First-principles data

With HSE, we obtain for substitutional Al on an In site with added F near the amorphous HfO2/amorphous In2O3 interface (3.0 Å into the a-In2O3 from interface 1) (remark: one site in one model; shallow levels aren't counted; includes a wider rearrangement of the stack) a q(EF = E_VBM), a-In2O3 of 1 e and a charge state of lowest formation energy at the conduction band minimum of amorphous In2O3 of -1 e.